Simulation summary

DFT-r2SCAN run on BaW2O6(TeO3) (space group Pnma) finished: electrons per atom (filled shells, Te 5p) = 1.8, band centre from the valence band top (filled shells, Te 5p) = -3.98 eV, electrons per atom (filled shells, O 2p) = 4.9, band centre from the valence band top (filled shells, O 2p) = -2.44 eV
r²SCAN+rVV10 run on C11H19NO6 (space group P-1) finished: electrons per atom (filled shells, N 2p) = 3.9, band centre from the valence band top (filled shells, N 2p) = -6.82 eV
DFT-r2SCAN run on Mg4AuGa (space group P4/mmm) finished: electrons per atom (filled shells, Au 5d) = 9.8, band centre from the Fermi level (filled shells, Au 5d) = -5.08 eV, electrons per atom (filled shells, Ga 4s) = 1.7, band centre from the Fermi level (filled shells, Ga 4s) = -6.29 eV, electrons per atom (filled shells, Ga 4p) = 3.8, band centre from the Fermi level (filled shells, Ga 4p) = -1.85 eV
r²SCAN+rVV10 run on AgBi2TeS3 (space group R-3m) finished: electrons per atom (filled shells, Ag 4d) = 9.8, band centre from the Fermi level (filled shells, Ag 4d) = -3.58 eV, electrons per atom (filled shells, Bi 6s) = 1.9, band centre from the Fermi level (filled shells, Bi 6s) = -10.30 eV, electrons per atom (filled shells, Bi 6p) = 2.3, electrons per atom (filled shells, Te 5s) = 1.9
r²SCAN+rVV10 run on rubidium lanthanum promethium selenide (Rb2LaPmSe4) (space group P2/m) finished: electrons per atom (filled shells, Se 4p) = 4.9, band centre from the valence band top (filled shells, Se 4p) = -1.19 eV
DFT-r2SCAN run on CuInCrS4 (space group Imma) finished: electrons per atom (filled shells, Cu 3d) = 9.6, band centre from the Fermi level (filled shells, Cu 3d) = -2.15 eV, electrons per atom (filled shells, In 5s) = 0.9, band centre from the Fermi level (filled shells, In 5s) = -6.43 eV, electrons per atom (filled shells, In 5p) = 1.6, electrons per atom (filled shells, Cr 3d) = 4.7
r²SCAN+U run on magnesium nickel oxide (MgNi2O4) (space group Cm) finished: electrons per atom (filled shells, Ni 3d) = 8.0, band centre from the valence band top (filled shells, Ni 3d) = -3.96 eV, electrons per atom (filled shells, O 2p) = 5.1, band centre from the valence band top (filled shells, O 2p) = -3.69 eV
DFT-r2SCAN run on La2ScIr4Ge3 (space group P-4m2) finished: electrons per atom (filled shells, La 5d) = 2.1, band centre from the Fermi level (filled shells, La 5d) = -2.82 eV, electrons per atom (filled shells, La 4f) = 0.2, band centre from the Fermi level (filled shells, La 4f) = -2.10 eV, electrons per atom (filled shells, Sc 3d) = 1.8, band centre from the Fermi level (filled shells, Sc 3d) = -2.51 eV
DFT-r2SCAN run on manganese gallium carbide (Mn2GaC) (space group R3m) finished: electrons per atom (filled shells, C 2p) = 3.4, band centre from the Fermi level (filled shells, C 2p) = -5.40 eV
DFT-r2SCAN run on Zr2FePtBi2 intermetallic (space group I-42d) finished: electrons per atom (filled shells, Zr 4d) = 3.1, band centre from the valence band top (filled shells, Zr 4d) = -2.12 eV, electrons per atom (filled shells, Fe 3d) = 7.2, band centre from the valence band top (filled shells, Fe 3d) = -0.93 eV, electrons per atom (filled shells, Pt 5d) = 8.9, band centre from the valence band top (filled shells, Pt 5d) = -4.08 eV
r²SCAN+rVV10 run on calcium lutetium antimonide (Ca3LuSb3) (space group Cc) finished: electrons per atom (filled shells, Lu 5d) = 2.0, electrons per atom (filled shells, Lu 4f) = 14, band centre from the valence band top (filled shells, Lu 4f) = -5.69 eV, electrons per atom (filled shells, Sb 5s) = 1.7, band centre from the valence band top (filled shells, Sb 5s) = -9.00 eV, electrons per atom (filled shells, Sb 5p) = 4.6
DFT-r2SCAN run on Ta7V6 (space group R-3m) finished: electrons per atom (filled shells, Ta 5d) = 4.1, band centre from the Fermi level (filled shells, Ta 5d) = -1.73 eV, electrons per atom (filled shells, V 3d) = 3.9, band centre from the Fermi level (filled shells, V 3d) = -1.32 eV